First-principles data

## Hf2Nb2WC5 [R3m], neutral Nb vacancy (site 1 of 2), 40-atom cell
r2SCAN meta-GGA results
average displacement of first-nearest-neighbor atoms away from the defect site: 0.070 Å
maximum host-atom displacement: 0.196 Å

## (100)-oriented Cd<sub>2</sub>Zn<sub>3</sub>SSe<sub>4</sub> surface [C2], 9.1 Å film
DFT (PBEsol) results
E<sub>vac</sub> − E<sub>CBM</sub>: 4.4 eV